Computed values

compound & space group & case & theory & remark & migration energy along [010] [eV] & migration barrier within the (001) plane [eV] & migration barrier in all three dimensions [eV] & solution energy at the highest saddle point, relative to bulk Ru [eV] & energy of the true interstitial relative to the lowest-energy configuration, in which it occupies a host site [eV] & interstitial migration energy E$_{m}$ along a path that never takes a substitutional site [eV] \\
\hline
rhodium silicide (RhSi) & Pnma, #62 & diffusion of interstitial Ru, axes b < a < c & optB86b-vdW on r²SCAN geometries & not checked against measurements & 1.31 & 2.24 & 2.30 & 4.26 & 0.27 & 1.88 \\